Q: What does DD-RSH-CAM give for a vanadium substitutional on Hf in HfO2 in P4_2/nmc (remark: this charge state isn't settled)?
A: The distance from the V atom to its nearest neighbour, O (charge -2) is 2.13 Å, the displacement of the V atom from the lattice site (charge -2) is 0.29 Å, the distance from the V atom to its nearest neighbour, O (charge -3) is 2.05 Å, the displacement of the V atom from the lattice site (charge -3) is 0.25 Å, the distance from the V atom to its nearest neighbour, O (charge -4) is 2.05 Å and the displacement of the V atom from the lattice site (charge -4) is 0.79 Å.

Task: estimate the HSE06 hybrid DFT result for a vanadium substitutional on Te in paratellurite (TeO2).
Answer: distance from the V atom to its nearest neighbour, O (charge -3) 1.89 Å and displacement of the V atom from the lattice site (charge -3) 0.08 Å

Task: estimate the DD-RSH-CAM result for a vanadium substitutional on Al in Al2MgO4 spinel.
Answer: distance from the V atom to its nearest neighbour, O (charge +2) 1.85 Å, displacement of the V atom from the lattice site (charge +2) 0.00 Å, distance from the V atom to its nearest neighbour, O (charge +1) 1.89 Å, displacement of the V atom from the lattice site (charge +1) 0.00 Å, distance from the V atom to its nearest neighbour, O (charge 0) 1.99 Å and displacement of the V atom from the lattice site (charge 0) 0.00 Å

Task: estimate the HSE06 hybrid DFT result for vanadium (V, which isn't a vacancy) on Ta's site in ferroelectric LiTaO3 in R3c (remark: this charge state isn't settled).
Answer: distance from the V atom to its nearest neighbour, O (charge -4) 2.07 Å and displacement of the V atom from the lattice site (charge -4) 0.09 Å